First-principles data

KSrNb2O6 (space group Cmmm), nitrogen replacing oxygen (site 1 of 2), 1-in-18 replacement by r²SCAN → a-axis lattice constant 8.036 angstrom, cell length b 8.031 angstrom, lattice constant c 4.024 angstrom, average distance from the dopant site to its 2 nearest neighbors 1.935 angstrom, volume change per atom 0.271 %
Tl3In2I5 (space group C2/m) by HSE → calculated band gap 2.3 eV
CoNi (space group R-3m), (0001) surface, 8.0 Å film by r²SCAN → mean nearest-neighbor separation 2.453 angstrom, slab thickness between the outermost nuclei 5.995 angstrom, shortest interatomic distance d_min 2.453 angstrom
HfNbPt14 (space group Cmmm) by PET-MAD-S 1.6 (machine-learned potential) → enthalpy of formation -0.5 eV per atom
Sc2VO5 (space group I-4), antimony replacing vanadium (4-fold site), 1-in-5 replacement by r2SCAN+rVV10 → calculated widest band gap in the vicinity of the Fermi level 1.832 eV, calculated highest occupied to lowest unoccupied eigenvalue gap 0.107 eV
CaY2Pd (110) surface (space group P4/mmm), slab thickness = 10.0 Å by r²SCAN → surface energy σ 0.8 J/m^2
ScAlO3 perovskite (space group Pnma), cobalt replacing scandium, 1-in-8 replacement by HSE → ΔE_sub 6.8 eV
LiCu3ZrSe4 (space group P-43m) by LDA (remark: doubtful: it includes the strain energy of another functional's geometry) → enthalpy of formation -0.7 eV per atom
NiCu3Al6 (space group P3m1) by GGA-PBEsol → lowest Γ-point phonon frequency excluding acoustic modes (imaginary reported as negative) 89.62 cm⁻¹
stannite-type Cu2ZnSnS4, ruthenium replacing tin, 1-in-4 replacement by evGW0@r2SCAN → calculated widest band gap in the vicinity of the Fermi level 0.490 eV, calculated highest occupied to lowest unoccupied eigenvalue gap 0.490 eV
L12 Ni3Fe (space group Pm-3m), vanadium replacing nickel, 1-in-24 replacement by GGA-PBEsol (remark: doubtful) → a-axis lattice constant 3.495 angstrom, average distance from the dopant site to its 12 nearest neighbors 2.484 angstrom, volume change per atom 0.523 %
Pd2In3 (space group P-3m1), Ga substituting for In (11-fold site), 1 in 27 by r²SCAN → density of electronic states g(E) within roughly 0.4 eV on either side of the Fermi level 0.256 states/eV per atom
Ba2SiO2S2 (space group P21/m) by M05-2X → calculated widest band gap in the vicinity of the Fermi level 6.771 eV, calculated highest occupied to lowest unoccupied eigenvalue gap 6.771 eV
MnPt2Ni9 (0001) surface (space group P-3m1), slab thickness = 18.6 Å by r²SCAN → density of electronic states g(E) within roughly 0.2 eV on either side of the Fermi level 0.750 states/eV per atom, largest atomic spin magnetic moment 3.738 Bohr magnetons
Ti2Co (space group Fd-3m), niobium replacing titanium (6-fold site), 1-in-16 replacement by HSE → density of electronic states g(E) within roughly 0.4 eV on either side of the Fermi level 0.669 states/eV per atom
ordered chalcopyrite ZnSnP2, zirconium replacing zinc, 1-in-10 replacement by LDA (remark: doubtful: the moment doesn't fit the electron count, so bands are partly filled on this k-mesh) → total spin magnetic moment of the cell 1.759 Bohr magnetons, largest atomic spin magnetic moment 0.523 Bohr magnetons